First-principles data

[DFT-r2SCAN] amorphous In-Ga-Zn-O (In:Ga:Zn = 2:1:2), O atom (bonded to 2 In and 2 Zn; 3.92 Å from the defect) at an O vacancy holding one H (charge -1; as H on metal; the missing O was bonded to 2 Ga and 1 Zn; nearest metals Zn at 1.7 Å, Ga at 1.8 Å, Ga at 2.6 Å, Zn at 2.9 Å and In at 3.2 Å) (remark: not checked against measurements; a learned potential made the glass; it may ionize in a larger cell; metals trap two of the electrons, and in HSE06 such forms are almost never as stable as charge +1; includes a lasting rearrangement of the glass; without the cell's charged background, about 0.2 eV higher per unit of positive charge; with the core hole its sign may differ): initial-state ΔBE(O 1s) vs. the O mean in the defect-free film = -0.56 eV, initial-state chemical shift of the O 1s XPS binding energy from the same atom's defect-free value = -0.20 eV
[DFT-r2SCAN] amorphous In-Ga-Zn oxide (In:Ga:Zn = 1:2:1), O atom (bonded to 2 In, 1 Ga and 1 Zn; 4.00 Å from the defect) at an O vacancy holding one H (charge +1; as H on metal; the missing O was bonded to 2 In and 1 Ga; nearest metals In at 2.0 Å, In at 2.1 Å, Ga at 3.0 Å, In at 3.3 Å and Zn at 3.3 Å) (remark: not checked against measurements; a learned potential made the glass; without the cell's charged background, about 0.2 eV higher per unit of positive charge; with the core hole its sign may differ): initial-state ΔBE(O 1s) vs. the O mean in the defect-free film = 0.02 eV, initial-state chemical shift of the O 1s XPS binding energy from the same atom's defect-free value = -0.03 eV
[DFT-r2SCAN] InGaZnO4 (amorphous, low density, 4.75 g/cm³), O atom (bonded to 2 In, 1 Ga and 1 Zn; 2.85 Å from the defect) at an O vacancy holding one H (charge -1; as H on metal; the missing O was bonded to 1 In, 1 Ga and 1 Zn; nearest metals Zn at 1.6 Å, Ga at 2.0 Å, In at 2.5 Å, Ga at 3.2 Å and Zn at 3.7 Å) (remark: not checked against measurements; a learned potential made the glass; metals trap two of the electrons, and in HSE06 such forms are almost never as stable as charge +1; without the cell's charged background, about 0.2 eV higher per unit of positive charge; with the core hole its sign may differ): initial-state ΔBE(O 1s) vs. the O mean in the defect-free film = 0.78 eV, initial-state chemical shift of the O 1s XPS binding energy from the same atom's defect-free value = -0.16 eV
[DFT-r2SCAN] amorphous In-Ga-Zn-O (In:Ga:Zn = 1:4:1), O atom (bonded to 3 Ga; 1.70 Å from the defect) at interstitial H (charge -1; as a hydroxyl; nearest metals Ga at 2.4 Å, In at 2.4 Å, Ga at 2.6 Å, Ga at 2.7 Å and Ga at 3.3 Å) (remark: not checked against measurements; a learned potential made the glass; metals trap two of the electrons, and in HSE06 such forms are almost never as stable as charge +1; includes a lasting rearrangement of the glass; without the cell's charged background, about 0.2 eV higher per unit of positive charge; with the core hole its sign may differ): initial-state ΔBE(O 1s) vs. the O mean in the defect-free film = -0.18 eV, initial-state chemical shift of the O 1s XPS binding energy from the same atom's defect-free value = 0.35 eV
[DFT-r2SCAN] glassy Ga2O3, O atom (bonded to 3 Ga; 2.74 Å from the defect) at an O vacancy holding one H (charge -1; as H on metal; the missing O was bonded to 3 Ga; nearest metals Ga at 1.3 Å, Ga at 1.6 Å, Ga at 2.6 Å, Ga at 3.5 Å and Ga at 3.5 Å) (remark: not checked against measurements; a learned potential made the glass; metals trap two of the electrons, and in HSE06 such forms are almost never as stable as charge +1; without the cell's charged background, about 0.2 eV higher per unit of positive charge; with the core hole its sign may differ): initial-state ΔBE(O 1s) vs. the O mean in the defect-free film = 0.19 eV, initial-state chemical shift of the O 1s XPS binding energy from the same atom's defect-free value = 0.48 eV
[DFT-r2SCAN] amorphous In-Ga-Zn-O (In:Ga:Zn = 5:1:3), O atom (neighbours Zn at 1.96 Å (which has 4 O), Zn at 1.98 Å (4 O), In at 2.16 Å (5 O), In at 2.28 Å (6 O)), defect-free, quenched sample 3 (remark: not checked against measurements; a learned potential made the glass): initial-state ΔBE(O 1s) vs. the O mean in the defect-free film = 0.37 eV
[DFT-r2SCAN] amorphous In-Ga-Zn oxide (In:Ga:Zn = 2:1:1), O atom (bonded to 1 In and 2 Ga; 2.84 Å from the defect) at interstitial H (charge -1; as a hydroxyl; nearest metals Ga at 2.4 Å, In at 2.7 Å, In at 2.7 Å, In at 2.8 Å and In at 2.8 Å) (remark: not checked against measurements; a learned potential made the glass; metals trap two of the electrons, and in HSE06 such forms are almost never as stable as charge +1; without the cell's charged background, about 0.2 eV higher per unit of positive charge; with the core hole its sign may differ): initial-state ΔBE(O 1s) vs. the O mean in the defect-free film = 0.05 eV, initial-state chemical shift of the O 1s XPS binding energy from the same atom's defect-free value = -0.10 eV
[DFT-r2SCAN] amorphous In-Ga-Zn-O (In:Ga:Zn = 3:2:1), O atom (bonded to 3 In and 1 Ga; 3.90 Å from the defect) at an O vacancy holding two H (charge +2; as one H on metal and a hydroxyl; the missing O was bonded to 2 In, 1 Ga and 1 Zn; nearest metals Ga at 1.9 Å, Zn at 2.4 Å, In at 2.7 Å, In at 3.0 Å and In at 3.7 Å) (remark: not checked against measurements; a learned potential made the glass; without the cell's charged background, about 0.2 eV higher per unit of positive charge; with the core hole its sign may differ): initial-state ΔBE(O 1s) vs. the O mean in the defect-free film = -0.34 eV, initial-state chemical shift of the O 1s XPS binding energy from the same atom's defect-free value = 0.26 eV
[DFT-r2SCAN] amorphous Ga-Zn mixed oxide with a molar Ga-to-Zn ratio of 1:2, O atom (bonded to 2 Ga and 1 Zn; 3.10 Å from the defect) at an O vacancy holding one H (charge -1; as H on metal; the missing O was bonded to 4 Zn; nearest metals Zn at 1.6 Å, Zn at 1.8 Å, Zn at 1.9 Å, Zn at 2.1 Å and Zn at 2.9 Å) (remark: not checked against measurements; a learned potential made the glass; it may ionize in a larger cell; metals trap two of the electrons, and in HSE06 such forms are almost never as stable as charge +1; without the cell's charged background, about 0.2 eV higher per unit of positive charge; with the core hole its sign may differ): initial-state ΔBE(O 1s) vs. the O mean in the defect-free film = -0.43 eV, initial-state chemical shift of the O 1s XPS binding energy from the same atom's defect-free value = 0.00 eV
[DFT-r2SCAN] amorphous In-Zn oxide (In:Zn = 1:3), O atom (bonded to 4 Zn; 3.04 Å from the defect) at interstitial H (charge -1; as H on metal; nearest metals Zn at 1.6 Å, Zn at 1.7 Å, Zn at 2.6 Å, Zn at 2.6 Å and Zn at 2.8 Å) (remark: not checked against measurements; a learned potential made the glass; usually not the lowest form at this charge; includes a lasting rearrangement of the glass; without the cell's charged background, about 0.2 eV higher per unit of positive charge; with the core hole its sign may differ): initial-state ΔBE(O 1s) vs. the O mean in the defect-free film = -0.12 eV, initial-state chemical shift of the O 1s XPS binding energy from the same atom's defect-free value = -0.07 eV
[DFT-r2SCAN] amorphous Ga-Zn mixed oxide with a molar Ga-to-Zn ratio of 5:1, O atom (neighbours Ga at 1.84 Å (which has 3 O), Ga at 1.86 Å (4 O), Zn at 1.87 Å (4 O); 2.96 Å from the defect) at an O vacancy (charge 0; the missing O was bonded to 3 Ga; nearest metals Ga at 1.5 Å, Ga at 1.6 Å, Ga at 2.2 Å, Ga at 3.4 Å and Ga at 3.7 Å) (remark: not checked against measurements; a learned potential made the glass; with the core hole its sign may differ): initial-state ΔBE(O 1s) vs. the O mean in the defect-free film = -0.02 eV, initial-state chemical shift of the O 1s XPS binding energy from the same atom's defect-free value = -0.38 eV
[DFT-r2SCAN] amorphous In-Zn oxide (In:Zn = 2:1), O atom (bonded to 2 In and 2 Zn; 3.87 Å from the defect) at an O vacancy holding one H (charge +1; as H on metal; the missing O was bonded to 3 In and 1 Zn; nearest metals Zn at 2.2 Å, In at 2.2 Å, In at 2.3 Å, In at 2.3 Å and Zn at 3.4 Å) (remark: not checked against measurements; a learned potential made the glass; without the cell's charged background, about 0.2 eV higher per unit of positive charge; with the core hole its sign may differ): initial-state ΔBE(O 1s) vs. the O mean in the defect-free film = 0.03 eV, initial-state chemical shift of the O 1s XPS binding energy from the same atom's defect-free value = -0.05 eV
[DFT-r2SCAN] amorphous In-Ga-Zn-O (In:Ga:Zn = 2:1:3), O atom (bonded to 1 In and 3 Zn; 3.99 Å from the defect) at an O vacancy holding two H (charge +2; as one H on metal and a hydroxyl; the missing O was bonded to 1 In and 2 Zn; nearest metals Zn at 1.9 Å, In at 2.2 Å, Zn at 2.4 Å, In at 3.1 Å and Zn at 3.6 Å) (remark: not checked against measurements; a learned potential made the glass; without the cell's charged background, about 0.2 eV higher per unit of positive charge; with the core hole its sign may differ): initial-state ΔBE(O 1s) vs. the O mean in the defect-free film = -0.01 eV, initial-state chemical shift of the O 1s XPS binding energy from the same atom's defect-free value = 0.08 eV
[DFT-r2SCAN] amorphous In-Ga-Zn oxide (In:Ga:Zn = 1:3:2), O atom (bonded to 1 In, 1 Ga and 1 Zn; 2.70 Å from the defect) at an O vacancy holding two H (charge +2; as one H on metal and a hydroxyl; the missing O was bonded to 1 Ga and 3 Zn; nearest metals Ga at 1.7 Å, Zn at 2.1 Å, Zn at 2.2 Å, Zn at 2.7 Å and Ga at 3.0 Å) (remark: not checked against measurements; a learned potential made the glass; includes a lasting rearrangement of the glass; without the cell's charged background, about 0.2 eV higher per unit of positive charge; with the core hole its sign may differ): initial-state ΔBE(O 1s) vs. the O mean in the defect-free film = -0.47 eV, initial-state chemical shift of the O 1s XPS binding energy from the same atom's defect-free value = 0.17 eV
[PBEsol on r2SCAN geometries] amorphous HfO2 between Ti3AlC(001) electrodes, model's only O atom bonded to two Ti, one Al and one Hf in the amorphous HfO2 in a stack (remark: atoms' shifts narrowly missed their lab check; one small model of the interface; the stack's own moments are left out; the shift's zero is unsure by a few tenths of an eV): initial-state O 1s binding-energy shift (relative to the mean line 3 to 5.5 Å from the metal in the amorphous HfO2) = -0.02 eV
[DFT-r2SCAN] amorphous In-Ga-Zn-O (In:Ga:Zn = 4:2:3), O atom (neighbours Ga at 1.87 Å (which has 4 O), Ga at 1.90 Å (4 O), Zn at 2.10 Å (4 O), In at 2.38 Å (5 O); 2.35 Å from the defect) at interstitial H (charge -1; as H on metal; nearest metals In at 1.9 Å, In at 1.9 Å, Ga at 2.8 Å, Ga at 2.9 Å and In at 3.2 Å) (remark: not checked against measurements; a learned potential made the glass; usually not the lowest form at this charge; without the cell's charged background, about 0.2 eV higher per unit of positive charge; with the core hole its sign may differ): initial-state ΔBE(O 1s) vs. the O mean in the defect-free film = 0.17 eV, initial-state chemical shift of the O 1s XPS binding energy from the same atom's defect-free value = -0.52 eV
[DFT-r2SCAN] amorphous In-Ga mixed oxide with a molar In-to-Ga ratio of 1:5, O atom (bonded to 1 In and 3 Ga; 2.61 Å from the defect) at an O vacancy holding one H (charge +1; as H on metal; the missing O was bonded to 1 In and 2 Ga; nearest metals Ga at 1.8 Å, In at 2.2 Å, Ga at 2.3 Å, Ga at 3.4 Å and Ga at 3.7 Å) (remark: not checked against measurements; a learned potential made the glass; without the cell's charged background, about 0.2 eV higher per unit of positive charge; with the core hole its sign may differ): initial-state ΔBE(O 1s) vs. the O mean in the defect-free film = 0.30 eV, initial-state chemical shift of the O 1s XPS binding energy from the same atom's defect-free value = 0.28 eV
[DFT-r2SCAN] amorphous In-Ga-Zn-O (In:Ga:Zn = 10:1:1), O atom (bonded to 4 In; to 3 In without the defect; 3.89 Å from the defect) at an O vacancy holding two H (charge 0; as two H on metals; the missing O was bonded to 3 In and 1 Zn; nearest metals In at 2.1 Å, In at 2.2 Å, Zn at 2.3 Å, In at 3.1 Å and In at 3.2 Å) (remark: not checked against measurements; a learned potential made the glass; with the core hole its sign may differ): initial-state ΔBE(O 1s) vs. the O mean in the defect-free film = -0.75 eV, initial-state chemical shift of the O 1s XPS binding energy from the same atom's defect-free value = -0.08 eV
[DFT-r2SCAN] amorphous Ga-Zn mixed oxide with a molar Ga-to-Zn ratio of 1:5, O atom (bonded to 1 Ga and 3 Zn; 3.76 Å from the defect) at interstitial H (charge -1; as a hydroxyl; nearest metals Zn at 2.5 Å, Zn at 2.5 Å, Zn at 2.6 Å, Zn at 2.6 Å and Zn at 3.1 Å) (remark: not checked against measurements; a learned potential made the glass; metals trap two of the electrons, and in HSE06 such forms are almost never as stable as charge +1; includes a lasting rearrangement of the glass; without the cell's charged background, about 0.2 eV higher per unit of positive charge; with the core hole its sign may differ): initial-state ΔBE(O 1s) vs. the O mean in the defect-free film = 0.50 eV, initial-state chemical shift of the O 1s XPS binding energy from the same atom's defect-free value = 0.04 eV
[DFT-r2SCAN] amorphous In-Zn mixed oxide with a molar In-to-Zn ratio of 1:1, O atom (bonded to 3 In and 1 Zn; 3.91 Å from the defect) at interstitial H (charge +1; as a hydroxyl; nearest metals Zn at 2.4 Å, In at 2.5 Å, Zn at 2.6 Å, In at 2.7 Å and Zn at 2.7 Å) (remark: not checked against measurements; a learned potential made the glass; includes a lasting rearrangement of the glass; without the cell's charged background, about 0.2 eV higher per unit of positive charge; with the core hole its sign may differ): initial-state ΔBE(O 1s) vs. the O mean in the defect-free film = 0.53 eV, initial-state chemical shift of the O 1s XPS binding energy from the same atom's defect-free value = -0.01 eV
[DFT-r2SCAN] amorphous In-Ga-Zn-O (In:Ga:Zn = 2:2:1), O atom (bonded to 1 In, 1 Ga and 2 Zn; 3.24 Å from the defect) at interstitial H (charge -1; as a hydroxyl; nearest metals Zn at 2.5 Å, Ga at 2.5 Å, In at 2.7 Å, Ga at 2.8 Å and Ga at 2.8 Å) (remark: not checked against measurements; a learned potential made the glass; metals trap two of the electrons, and in HSE06 such forms are almost never as stable as charge +1; without the cell's charged background, about 0.2 eV higher per unit of positive charge; with the core hole its sign may differ): initial-state ΔBE(O 1s) vs. the O mean in the defect-free film = 0.01 eV, initial-state chemical shift of the O 1s XPS binding energy from the same atom's defect-free value = -0.09 eV
[DFT-r2SCAN] amorphous In-Ga-Zn oxide (In:Ga:Zn = 4:1:1), O atom (bonded to 3 In and 1 Ga; 2.50 Å from the defect) at an O vacancy (charge +2; the missing O was bonded to 4 In; nearest metals In at 2.2 Å, In at 2.2 Å, In at 2.7 Å, In at 3.4 Å and In at 3.7 Å) (remark: not checked against measurements; a learned potential made the glass; includes a lasting rearrangement of the glass; without the cell's charged background, about 0.2 eV higher per unit of positive charge; with the core hole its sign may differ): initial-state ΔBE(O 1s) vs. the O mean in the defect-free film = 0.45 eV, initial-state chemical shift of the O 1s XPS binding energy from the same atom's defect-free value = 0.29 eV
[DFT-r2SCAN] amorphous In-Ga-Zn oxide (In:Ga:Zn = 1:1:4), O atom (bonded to 2 Ga and 2 Zn; 3.19 Å from the defect) at an O vacancy (charge 0; the missing O was bonded to 1 In, 1 Ga and 2 Zn; nearest metals Ga at 1.6 Å, Zn at 1.7 Å, In at 2.4 Å, Zn at 2.6 Å and Zn at 3.3 Å) (remark: not checked against measurements; a learned potential made the glass; with the core hole its sign may differ): initial-state ΔBE(O 1s) vs. the O mean in the defect-free film = 0.81 eV, initial-state chemical shift of the O 1s XPS binding energy from the same atom's defect-free value = -0.16 eV